gas-phase reaction Hf(NMe2)3(O2CH) → HfH(NMe2)3 + CO2 | r2SCAN-D4//PBE0-D3(BJ) (remark: not checked against measurements) | ΔH$_{rxn}$ at 298 K 174.9 kJ mol⁻¹
gas-phase reaction TiF4 + H2 → TiHF3 + HF | ωB97M(2)//PBE0-D3(BJ) (remark: not checked against measurements) | ΔH$_{rxn}$ at 298 K 190.6 kJ mol⁻¹
gas-phase reaction GeH3Me → GeH2 + CH4 | CCSD(T)//PBE0-D3(BJ) (remark: not checked against measurements) | ΔH$_{rxn}$ at 298 K 131.0 kJ mol⁻¹
oxidative addition reaction Ir(acac)(CO)$_2$ + SiH$_2$Cl$_2$ → IrH(SiHCl$_2$)(acac)(CO)$_2$ in the gas phase, acac: acetylacetonate | PBE0-D3(BJ)//ωB97X-D3(BJ) (remark: the same calculation in ωB97M-V missed its lab check on transition metals' reaction enthalpies) | Δ$_r$H(298 K) -52.4 kJ mol⁻¹
gas-phase proton-transfer reaction RhCl(PF3)2 + CH3OH → Rh(CH3O)(PF3)2 + HCl | PBE0-D3(BJ)//ωB97X-D3(BJ) (remark: the same calculation in ωB97M-V missed its lab check on transition metals' reaction enthalpies) | Δ$_r$H(298 K) 62.5 kJ mol⁻¹
addition channel of the gas-phase WOF$_4$ + SiH$_4$ reaction leading to WH(SiH$_3$O)F$_4$ | ωB97M-V//ωB97X-D3(BJ) (remark: not checked against measurements) | Δ$_r$H(298 K) 9.4 kJ mol⁻¹ | reaction free energy ΔG at 100 °C and 1 bar 51.5 kJ mol⁻¹ | reaction free energy ΔG at 200 °C and 1 bar 64.0 kJ mol⁻¹ | reaction free energy ΔG at 300 °C and 1 bar 76.6 kJ mol⁻¹ | reaction free energy ΔG at 400 °C and 1 bar 89.1 kJ mol⁻¹
BBr$_3$ + SiH$_3$N(CH$_3$)$_2$ → BBr$_2$N(CH$_3$)$_2$ + SiH$_3$Br (gas-phase ligand exchange) | PW6B95-D3(BJ)//ωB97X-D3(BJ) (remark: not checked against measurements) | Δ$_r$H(298 K) -119.3 kJ mol⁻¹
the gas-phase reaction HfCpCl3 + HOSiH2OSiH2OH → Hf(OSiH2OSiH2OH)Cl3 + CpH, second reactant: a molecular model of a pair of neighbouring silanols; surface modeled: silica | ωB97M-V//ωB97X-D3(BJ) (remark: not checked against measurements; the new group bends back onto the metal, which a surface may not allow) | Δ$_r$H(298 K) -36.6 kJ mol⁻¹ | reaction free energy ΔG at 100 °C and 1 bar -28.9 kJ mol⁻¹ | reaction free energy ΔG at 200 °C and 1 bar -26.8 kJ mol⁻¹ | reaction free energy ΔG at 300 °C and 1 bar -24.6 kJ mol⁻¹ | reaction free energy ΔG at 400 °C and 1 bar -22.5 kJ mol⁻¹
gas-phase reaction CH3N(CH3)CHO → CH3N(CH2)CHO + H | ωB97M(2)//PBE0-D3(BJ) (remark: not checked against measurements) | Δ$_r$H(298 K) 392.3 kJ mol⁻¹
the gas-phase reaction CH3CH2OH → CH3CHOH + H | CCSD(T)//PBE0-D3(BJ) (remark: not checked against measurements) | Δ$_r$H(298 K) 396.3 kJ mol⁻¹
gas-phase reaction GaH2(NCO) → GaH + HNCO | r2SCAN-D4//PBE0-D3(BJ) (remark: not checked against measurements) | ΔH$_{rxn}$ at 298 K 162.5 kJ mol⁻¹
the gas-phase reaction OCHNCO → NCHO + CO | ωB97M(2)//PBE0-D3(BJ) (remark: not checked against measurements) | Δ$_r$H(298 K) 354.1 kJ mol⁻¹
gas-phase protolysis Ru(C2H5)Cp(CO)2 + HCOOH → Ru(C2H5)(HCOO)(CO)2 + CpH | PW6B95-D3(BJ)//ωB97X-D3(BJ) (remark: the same calculation in ωB97M-V missed its lab check on transition metals' reaction enthalpies) | Δ$_r$H(298 K) 88.3 kJ mol⁻¹
gas-phase reaction SiH2I2 → SiHI2 + H | rev-vdW-DF2//PBE0-D3(BJ) (remark: not checked against measurements) | Δ$_r$H(298 K) 346.4 kJ mol⁻¹
gas-phase reaction Ru(EtCp)2 + SiH(NH2)3 → RuH(EtCp) + Si(NH2)3(cyclo[C(CH2CH3)CHCHCHCH]), second reactant: a molecular model of a hydride on nitride; surface modeled: silicon nitride | ωB97M-V//ωB97X-D3(BJ) (remark: not checked against measurements) | Δ$_r$H(298 K) 353.8 kJ mol⁻¹ | reaction free energy ΔG at 100 °C and 1 bar 336.5 kJ mol⁻¹ | reaction free energy ΔG at 200 °C and 1 bar 331.8 kJ mol⁻¹ | reaction free energy ΔG at 300 °C and 1 bar 327.0 kJ mol⁻¹ | reaction free energy ΔG at 400 °C and 1 bar 322.2 kJ mol⁻¹
gas-phase reaction Al(CH3CH(CH2)CH3)2(EtCp) → Al(EtCp) + CH3CH(CH3)CH2CH2CH(CH3)CH3 | ωB97M(2)//PBE0-D3(BJ) (remark: not checked against measurements) | Δ$_r$H(298 K) 24.9 kJ mol⁻¹
the gas-phase silylation RhCp(CO)2 + SiH4 → Rh(SiH3)(CO)2 + CpH | CCSD(T)//ωB97X-D3(BJ) (remark: not checked against measurements) | Δ$_r$H(298 K) 138.7 kJ mol⁻¹
gas-phase reaction TiCl3(NHtBu) → TiCl3(NH2) + Me2C=CH2 | r2SCAN-D4//PBE0-D3(BJ) (remark: not checked against measurements) | ΔH$_{rxn}$ at 298 K 82.1 kJ mol⁻¹
the gas-phase reaction Rh(allyl)(C2H4)2 + NH3 → Rh(NH2)(C2H4)2 + propene | r2SCAN-D4//PBE0-D3(BJ) (remark: not checked against measurements) | ΔH$_{rxn}$ at 298 K 102.2 kJ mol⁻¹
gas-phase oxidative addition Ir(MeCp) + Si2H6 → Ir(MeCp)(SiH3)2 | PW6B95-D3(BJ)//ωB97X-D3(BJ) (remark: the same calculation in ωB97M-V missed its lab check on transition metals' reaction enthalpies; strong spin-orbit coupling is left out) | Δ$_r$H(298 K) -352.1 kJ mol⁻¹
the gas-phase reaction InCl2(NHiPr) → InHCl2 + HN=CMe2 | CCSD(T)//PBE0-D3(BJ) (remark: not checked against measurements) | ΔH$_{rxn}$ at 298 K 85.8 kJ mol⁻¹
gas-phase reaction SiH3OC(CF3)(CHC(CF3)(O)) → SiH2OC(CF3)(CHC(CF3)(O)) + H | r2SCAN-D4//PBE0-D3(BJ) | Δ$_r$H(298 K) 152.0 kJ mol⁻¹
gas-phase reaction As(OEt)3 + NH3 → As(NH2)(OEt)2 + EtOH | ωB97M(2)//PBE0-D3(BJ) (remark: not checked against measurements) | ΔH$_{rxn}$ at 298 K 31.2 kJ mol⁻¹
ligand-exchange channel of the gas-phase TiF$_4$ + SiH$_3$N(CH$_3$)$_2$ reaction leading to Ti(N(CH$_3$)$_2$)F$_3$ + SiH$_3$F | ωB97M-V//ωB97X-D3(BJ) (remark: not checked against measurements) | Δ$_r$H(298 K) -6.2 kJ mol⁻¹ | reaction free energy ΔG at 100 °C and 1 bar -8.6 kJ mol⁻¹ | reaction free energy ΔG at 200 °C and 1 bar -8.7 kJ mol⁻¹ | reaction free energy ΔG at 300 °C and 1 bar -8.8 kJ mol⁻¹ | reaction free energy ΔG at 400 °C and 1 bar -8.9 kJ mol⁻¹